Crystal & System & Functional & Remark & Result \\
\hline
amorphous SiO$_2$ with 4.1 OH/nm² & reaction O-[C3H9Si]* + Ru(EtCp)2 → O-Ru(EtCp)* + [C3H9Si]EtCp (Ru(EtCp)2 = bis(ethylcyclopentadienyl)ruthenium) at a full inhibitor layer of (dimethylamino)trimethylsilane (bound by SiMe3(NMe2) + H* → SiC3H9* + C2H7N; 2.8 per nm²), less one molecule per cell,, 1.45 nm² cell, gas at 10 Pa & transition-state theory on optB88-vdW//r2SCAN+rVV10 & not checked against measurements; a higher saddle may lie on the way; from a constrained structure, not a true saddle; one patch of a glass that a learned potential made; the separated products may be too high; the slab has a lower form; with estimated vibrations & lg(r$_{net}$ / s⁻¹) per site, competing pathways excluded, T = 150 °C -39.1; lg(r$_{net}$ / s⁻¹) per site, competing pathways excluded, T = 250 °C -31.9; lg(r$_{net}$ / s⁻¹) per site, competing pathways excluded, T = 350 °C -27.2 \\
W (110), bare & reaction MoOF4 → MoOF3* + F* at a full inhibitor layer of acetic acid (bound by AcOH → C2H3O2* + ½ H2; 7.4 per nm²), 1.48 nm² cell, gas at 10 Pa & transition-state theory on r2SCAN+rVV10 & not checked against measurements; an unconfirmed saddle; each molecule is taken to wait as the bound ion; its electronic state is in doubt; the adsorbed precursor is ionized, so this holds only at about one per cell; the inhibitors move aside, over an unknown barrier; the product can fall back, so it assumes a further step that takes 1 s; the top may be a constrained point on the way into the layer; with estimated vibrations & lg(r$_{net}$ / s⁻¹) per site, competing pathways excluded, T = 250 °C -8.7; lg(r$_{net}$ / s⁻¹) per site, competing pathways excluded, T = 400 °C -8.2; lg(r$_{net}$ / s⁻¹) per site, competing pathways excluded, T = 550 °C -9.1 \\
amorphous Si3N4 with 4.3 NH2 and 4.3 NH per nm² & reaction Ru(tmm)(CO)3 → Ru(tmm)(CO)2* + CO (Ru(tmm)(CO)3 = tricarbonyl(trimethylenemethane)ruthenium) at a full inhibitor layer of butylamine (bound by BuNH2 → C4H11N*; 1.7 per nm²), 1.16 nm² cell, gas at 10 Pa & transition-state theory on rev-vdW-DF2//r2SCAN+rVV10 & not checked against measurements; an unconfirmed saddle; its edge-sharing tetrahedra may be unusually reactive; one patch of a glass that a learned potential made; the reference layer relaxed to a lower form; the slab has a lower form; with estimated vibrations & lg(r$_{net}$ / s⁻¹) per site, competing pathways excluded, T = 150 °C -15.1; lg(r$_{net}$ / s⁻¹) per site, competing pathways excluded, T = 250 °C -12.3; lg(r$_{net}$ / s⁻¹) per site, competing pathways excluded, T = 350 °C -10.3 \\
Ru (0001), bare & reaction Ru(dmbd)(CO)3 → Ru(dmbd)(CO)2* + CO* (Ru(dmbd)(CO)3 = tricarbonyl(2,3-dimethylbutadiene)ruthenium) at a full inhibitor layer of ethanol (bound by EtOH → C2H5O* + ½ H2; 5.7 per nm²), 1.57 nm² cell, gas at 10 Pa & transition-state theory on optB88-vdW//r2SCAN+rVV10 & not checked against measurements; from a constrained structure, not a true saddle; the inhibitors move aside, over an unknown barrier; the top may be a constrained point on the way into the layer; with estimated vibrations & lg(r$_{net}$ / s⁻¹) per site, competing pathways excluded, T = 150 °C -11.4; lg(r$_{net}$ / s⁻¹) per site, competing pathways excluded, T = 250 °C -10.0; lg(r$_{net}$ / s⁻¹) per site, competing pathways excluded, T = 350 °C -10.7 \\
amorphous Al$_2$O$_3$ with 7.2 OH/nm² & reaction Mo(CO)6 → Mo(CO)5* + CO at a full inhibitor layer of aniline (bound by aniline + OH* → C6H6N* + H2O; 4.5 per nm²), less one molecule per cell,, 1.11 nm² cell, gas at 10 Pa & transition-state theory on ωB97M-V//r2SCAN+rVV10 & not checked against measurements; no saddle was found; one patch of a glass that a learned potential made; the products lie above the transition state; the slab has a lower form; with estimated vibrations & lg(r$_{net}$ / s⁻¹) per site, competing pathways excluded, T = 150 °C -21.2; lg(r$_{net}$ / s⁻¹) per site, competing pathways excluded, T = 250 °C -17.2; lg(r$_{net}$ / s⁻¹) per site, competing pathways excluded, T = 350 °C -14.4 \\
Cu (111), bare & reaction [C4H9S]* + Hf(MeCp)2Me(OMe) → Me* + [C4H9S]Hf(MeCp)2(OMe)* (Hf(MeCp)2Me(OMe) = methoxo(methyl)bis(methylcyclopentadienyl)hafnium) at a full inhibitor layer of butanethiol (bound by BuSH → C4H9S* + ½ H2; 6.1 per nm²), 1.48 nm² cell, gas at 10 Pa & transition-state theory on optB88-vdW//r2SCAN+rVV10 & not checked against measurements; a higher saddle may lie on the way; a product has no bond to the surface, and might desorb; a surface atom is drawn up, over an unknown barrier; an inhibitor lifts off the surface, over an unknown barrier; from a constrained structure, not a true saddle; includes a rearrangement of the surface; the product can fall back, so it assumes a further step that takes 1 s; the top may be a constrained point on the way into the layer; with estimated vibrations & lg(r$_{net}$ / s⁻¹) per site, competing pathways excluded, T = 150 °C -21.8; lg(r$_{net}$ / s⁻¹) per site, competing pathways excluded, T = 250 °C -20.6; lg(r$_{net}$ / s⁻¹) per site, competing pathways excluded, T = 350 °C -19.7 \\
amorphous HfO2 with 6.7 OH per nm² & reaction OH* + MeSH → SMe* + H2O (MeSH = methanethiol), 1.19 nm² cell, gas at 10 Pa & transition-state theory on rev-vdW-DF2//r2SCAN+rVV10 & this method missed its lab check on sticking probabilities; an unconfirmed saddle; one patch of a glass that a learned potential made; the product isn't quite the equation's; the saddle may be that of another motion; with estimated vibrations & lg(r$_{net}$ / s⁻¹) per site, competing pathways excluded, T = 150 °C 1.6; lg(r$_{net}$ / s⁻¹) per site, competing pathways excluded, T = 250 °C 1.9; lg(r$_{net}$ / s⁻¹) per site, competing pathways excluded, T = 350 °C 1.8; lg(r$_{net}$ / s⁻¹) per site, competing pathways excluded, T = 450 °C 1.7 \\
amorphous TiO$_2$ with 4.1 OH/nm² & reaction [C4H10O3P]H* + Hf(NMe2)4 → [C4H10O3P]Hf(NMe2)3* + HNMe2 (Hf(NMe2)4 = tetrakis(dimethylamido)hafnium) at a full inhibitor layer of butylphosphonic acid (bound by BuPO3H2 + OH* → PC4H10O3* + H2O; 3.4 per nm²), less one molecule per cell,, 1.46 nm² cell, gas at 10 Pa & transition-state theory on r2SCAN+rVV10 & not checked against measurements; an upper limit; one patch of a glass that a learned potential made; the reference layer relaxed to a lower form; with estimated vibrations & lg(r$_{net}$ / s⁻¹) per site, competing pathways excluded, T = 150 °C 4.1; lg(r$_{net}$ / s⁻¹) per site, competing pathways excluded, T = 250 °C 4.1; lg(r$_{net}$ / s⁻¹) per site, competing pathways excluded, T = 350 °C 4.0 \\
Mo (110), bare & reaction MoO2Cl2 → MoO2Cl* + Cl* at a full inhibitor layer of trichloro(propyl)silane (bound by Si(nPr)Cl3 → SiC3H7* + 3 Cl*; 2.0 per nm²), less one molecule per cell,, 1.54 nm² cell, gas at 10 Pa & transition-state theory on r2SCAN+rVV10 & not checked against measurements; an unconfirmed saddle; the inhibitors move aside, over an unknown barrier; the product can fall back, so it assumes a further step that takes 1 s; the reference layer relaxed to a lower form; with estimated vibrations & lg(r$_{net}$ / s⁻¹) per site, competing pathways excluded, T = 250 °C 2.0; lg(r$_{net}$ / s⁻¹) per site, competing pathways excluded, T = 400 °C 1.6; lg(r$_{net}$ / s⁻¹) per site, competing pathways excluded, T = 550 °C 1.3 \\
clean TiN(100) & reaction [C4H9S]* + RuCp2 → C5H5* + [C4H9S]Ru(C5H5) (RuCp2 = bis(cyclopentadienyl)ruthenium) at a full inhibitor layer of butanethiol (bound by BuSH → C4H9S* + ½ H2; 5.6 per nm²), 1.78 nm² cell, gas at 10 Pa & transition-state theory on r2SCAN+rVV10 & not checked against measurements; from a constrained structure, not a true saddle; the final products' energy is unknown; the reference layer relaxed to a lower form; with estimated vibrations & lg(r$_{net}$ / s⁻¹) per site, competing pathways excluded, T = 150 °C -78.3; lg(r$_{net}$ / s⁻¹) per site, competing pathways excluded, T = 250 °C -63.3; lg(r$_{net}$ / s⁻¹) per site, competing pathways excluded, T = 350 °C -53.1 \\